With PBEsol on HSE06 geometries, we obtain for Li on Al's site next to interstitial H in wurtzite AlN (P63mc) (charge 0, spin 1/2, about Cs symmetry, nucleus: N with 3 Al at 1.82 to 1.85 Å and 1 Li at 1.89 Å, 3.41 Å from the atom with the most spin, mean of 2 alike) an isotropic ¹⁴N hyperfine coupling a of 1.81 MHz, an axial ¹⁴N hyperfine coupling b (A∥ = a + 2b) of 3.52 MHz, a quadrupole coupling eQVzz/h of ¹⁴N of -0.53 MHz and a net spin on the atom (in its Voronoi cell) of 0.072 electrons.